First-principles data

Compound	Symmetry	Case	Functional	Remark	Result
KOsOCl₄	#12	sheet, 1 layer	r2SCAN meta-GGA	doubtful	density of states within about 0.2 eV of the Fermi level 0.599 states/eV per atom; spin polarisation near the Fermi level -60.94 %; largest spin moment on one atom 0.219 μB
TiNbPdZn	P4mm	(110) surface, 7.9 Å film	HSE06 hybrid DFT	-	density of states within about 0.2 eV of the Fermi level 0.506 states/eV per atom
hafnium aluminum boride Hf₂AlB₆	-	(10-10) film, about 9 Å thick ({11-20} on the underlying hexagonal axes)	r2SCAN meta-GGA	-	density of states within about 0.2 eV of the Fermi level 0.333 states/eV per atom
Sc5As4Se	Immm	(010) surface, 5.4 Å film	r2SCAN meta-GGA	-	density of states within about 0.2 eV of the Fermi level 0.367 states/eV per atom
MoCr₄ intermetallic	#87	(100) facet, 16.1 Å film	HSE06 hybrid DFT	-	density of states within about 0.2 eV of the Fermi level 0.517 states/eV per atom
NiPSe3	R-3	-	optB88-vdW	not the ground state	density of states within about 0.2 eV of the Fermi level 0.459 states/eV per atom; spin polarisation near the Fermi level -0.92 %; largest spin moment on one atom 1.058 μB
TiNi₄ intermetallic	#87	(110) facet, 15.9 Å film	HSE12s	-	density of states within about 0.2 eV of the Fermi level 0.628 states/eV per atom
YbAl2Ge2	P-3m1	-	r2SCAN meta-GGA	doubtful	density of states within about 0.2 eV of the Fermi level 1.744 states/eV per atom
titanium hafnium tantalum selenide TiHfTaSe₆	#8	sheet, 2 layers	optB88-vdW	-	density of states within about 0.2 eV of the Fermi level 0.423 states/eV per atom
Ag2Te3	Immm	(010) surface, 4.3 Å film	MS-PBEl	-	density of states within about 0.2 eV of the Fermi level 0.451 states/eV per atom
Mg6In2Ga	P-62m	(10-10) surface, 6.9 Å film	r²SCAN+SOC	doubtful: the k-mesh, or the interpolation on it, may be too coarse	density of states within about 0.2 eV of the Fermi level 0.207 states/eV per atom
InSn intermetallic	#141	-	WC	doubtful	density of states within about 0.2 eV of the Fermi level 0.481 states/eV per atom
RhCoNiAl₃ intermetallic	#99	-	r2SCAN meta-GGA	-	density of states within about 0.2 eV of the Fermi level 0.298 states/eV per atom; spin polarisation near the Fermi level 23.07 %; largest spin moment on one atom 0.779 μB
Ti₅CuAl₄ intermetallic	#123	(101) facet, 11.1 Å film	MS-B86bl	-	density of states within about 0.2 eV of the Fermi level 0.896 states/eV per atom
α-Ta (001) surface	-	8.2 Å film	r²SCAN+SOC	-	density of states within about 0.2 eV of the Fermi level 0.806 states/eV per atom
TaS5	P21/m	sheet, 2 layers	r²SCAN+D3(BJ)	-	density of states within about 0.2 eV of the Fermi level 0.257 states/eV per atom
ScNiSn	P-62m	(10-10) surface, 18.5 Å film	HSE06 hybrid DFT	-	density of states within about 0.2 eV of the Fermi level 0.395 states/eV per atom
Au₄Ag intermetallic	#12	(110) facet, 10.3 Å film	rMS-RPBEl	-	density of states within about 0.2 eV of the Fermi level 0.270 states/eV per atom
Y2PtIn	P4/mmm	(110) surface, 7.5 Å film	DFT (PBEsol)	doubtful	density of states within about 0.2 eV of the Fermi level 0.948 states/eV per atom
Ti₄FeNi intermetallic	#123	(110) facet, 8.4 Å film	r²SCAN+rVV10	-	density of states within about 0.2 eV of the Fermi level 1.068 states/eV per atom
PdAg4Sn	C2/m	(100) surface, 8.6 Å film	r²SCAN+SOC	-	density of states within about 0.2 eV of the Fermi level 0.231 states/eV per atom
RhCu₂ intermetallic	#164	(0001) facet, 12.5 Å film	DFT (PBEsol)	-	density of states within about 0.2 eV of the Fermi level 0.887 states/eV per atom
CaAu₄Cd₂ intermetallic	#139	(100) facet, 10.6 Å film	HSE06 hybrid DFT	doubtful	density of states within about 0.2 eV of the Fermi level 0.333 states/eV per atom
Ti₂MoAl intermetallic	-	(110) film, about 14 Å thick, with Ta for the outermost Ti	HSE06 hybrid DFT	-	density of states within about 0.2 eV of the Fermi level 0.437 states/eV per atom
calcium palladium nickel phosphide CaPdNiP₂	#119	(100) facet, 8.0 Å film	DFT (PBEsol)	-	density of states within about 0.2 eV of the Fermi level 0.417 states/eV per atom
AgCu₆ intermetallic	#71	(110) facet, 4.2 Å film	DFT (PBEsol)	doubtful	density of states within about 0.2 eV of the Fermi level 0.363 states/eV per atom
La₆PSb₅ (010) surface	#12	20.3 Å film	DFT-LDA	-	density of states within about 0.2 eV of the Fermi level 0.289 states/eV per atom
Ru₂CoNi₂Al₅ intermetallic	#123	(110) facet, 8.3 Å film	DFT (PBEsol)	-	density of states within about 0.2 eV of the Fermi level 0.560 states/eV per atom; largest spin moment on one atom 0.000 μB
vanadium palladium silver sulfide V₂PdAgS₄	#164	(112̄0) facet, 7.8 Å film	DFT (PBEsol)	-	density of states within about 0.2 eV of the Fermi level 0.622 states/eV per atom; spin polarisation near the Fermi level 43.34 %; largest spin moment on one atom 0.955 μB
scandium nitride Sc₂N	#186	(112̄0) facet, 9.6 Å film	optB88-vdW	-	density of states within about 0.2 eV of the Fermi level 0.966 states/eV per atom
ruthenium silicide Ru₂Si	#62	(010) facet, 6.0 Å film	HSE06 hybrid DFT	-	density of states within about 0.2 eV of the Fermi level 0.588 states/eV per atom
YPd2Zn4	P42/mnm	(100) surface, 3.7 Å film	TASK	doubtful	density of states within about 0.2 eV of the Fermi level 0.488 states/eV per atom